First-principles data

AgMg3Nb6 (Amm2, orthorhombic) by r2SCAN+SOC => DOS within ~0.2 eV of E_F 0.718 states/eV per atom
cristobalite-like GeSe2 (I-42d, tetragonal) by DFT (PBEsol) => polycrystalline shear modulus in the Voigt-Reuss-Hill approximation 11.18 GPa, E_Hill 27.83 GPa, single-crystal elastic constant C11 34.84 GPa, single-crystal elastic constant C12 -0.81 GPa, single-crystal elastic constant C13 20.85 GPa; vs experiment: GeSe2 (amorphous): shear modulus = 11 GPa, Young's modulus = 27.5 GPa